DFT results

[DFT (PBEsol)] cubic perovskite TiBaO3: bulk modulus = 180 GPa [measured: bulk modulus 200 GPa (cubic perovskite)]
[GFN1-xTB (tight binding)] Al5P4Sb (I-4): bulk modulus = 68 GPa
[DFT (PBE)] Ta2SiGe (Pmm2): bulk modulus = 173 GPa
[SevenNet-l3i5 (machine-learned potential)] YSc2InN4 (I-4m2): bulk modulus = 173 GPa